{"formula": "chalcopyrite ZnSnAs₂", "sg": "I4̄2d", "case": "Te_Zn defect, sublattice concentration 1/8", "xc": "GGA-PBEsol", "remark": "doubtful", "total spin moment per cell [μ_B]": 0.217, "maximum atom-resolved spin moment [μ_B]": 0.053}
{"formula": "hexagonal FeB₄", "sg": "P6₃/mmc", "case": "Ga_B defect (7-fold site), sublattice concentration 1/32", "xc": "HSE", "remark": "doubtful", "total spin moment per cell [μ_B]": 16.32, "maximum atom-resolved spin moment [μ_B]": 2.553}
{"formula": "BiSbSeTe₂", "case": "Br_Te defect (next to 3 Bi) in a sheet, 7.14% Br doping", "xc": "GGA-PBEsol", "remark": "doubtful", "total spin moment per cell [μ_B]": 0.258, "maximum atom-resolved spin moment [μ_B]": 0.011}
{"formula": "orthorhombic OsCl₄", "sg": "Cmmm", "case": "Bi_Os defect, sublattice concentration 1/6", "xc": "DFT-LDA", "total spin moment per cell [μ_B]": 2.993, "maximum atom-resolved spin moment [μ_B]": 1.348}
{"formula": "cubic Cr₄CoGaS₈", "sg": "F4̄3m", "case": "Bi_S defect (next to 1 Co and 3 Cr), sublattice concentration 1/32", "xc": "HSE12s", "remark": "doubtful: the cells may be in different spin or electronic states, so their differences needn't come from the stated change", "total spin moment per cell [μ_B]": 61}
{"formula": "trigonal ordered Mg₀.₂₅Cd₀.₇₅Se₀.₅Te₀.₅", "sg": "P3m1", "case": "V_Mg⁰ defect (next to 3 Se and 1 Te), 48-atom host supercell", "xc": "DFT-LDA", "remark": "doubtful: the moment doesn't fit the electron count, so bands are partly filled on this k-mesh", "total spin moment per cell [μ_B]": 1.117, "maximum atom-resolved spin moment [μ_B]": 0.208}
{"formula": "monoclinic ordered Cs₀.₅K₀.₅NaTe", "sg": "C2/m", "case": "Hg_Na defect, sublattice concentration 1/8", "xc": "r²SCAN", "remark": "doubtful: the moment doesn't fit the electron count, so bands are partly filled on this k-mesh", "total spin moment per cell [μ_B]": 0.777, "maximum atom-resolved spin moment [μ_B]": 0.142}
{"formula": "monoclinic GaAl₅As₃Sb₃", "sg": "Pm", "case": "V_Sb⁰ defect (site 3 of 3), 24-atom host supercell", "xc": "GGA-PBEsol", "remark": "doubtful", "total spin moment per cell [μ_B]": 0.459, "maximum atom-resolved spin moment [μ_B]": 0.050}
{"formula": "hexagonal ScSH", "sg": "P6̄m2", "case": "Cd_Sc defect, sublattice concentration 1/8", "xc": "DD-RSH-CAM", "remark": "doubtful", "total spin moment per cell [μ_B]": 0.250, "maximum atom-resolved spin moment [μ_B]": 0.023}
{"formula": "monoclinic SnGeS₃", "sg": "P2₁/c", "case": "Br_S defect (site 2 of 3), sublattice concentration 1/24", "xc": "rVV10", "total spin moment per cell [μ_B]": 1, "maximum atom-resolved spin moment [μ_B]": 0.143}
{"formula": "monoclinic TiV₃O₈", "sg": "Pm", "case": "Vac_O⁰ defect (site 4 of 8), 24-atom host supercell", "xc": "r²SCAN+rVV10", "total spin moment per cell [μ_B]": 8, "maximum atom-resolved spin moment [μ_B]": 1.323}
{"formula": "tetragonal Mn₄Al₁₃Si₄", "sg": "I4̄m2", "case": "Cu_Mn defect, sublattice concentration 1/8", "xc": "r²SCAN+rVV10", "remark": "doubtful: the cells may be in different spin or electronic states, so their differences needn't come from the stated change", "total spin moment per cell [μ_B]": 8.386, "maximum atom-resolved spin moment [μ_B]": 1.601}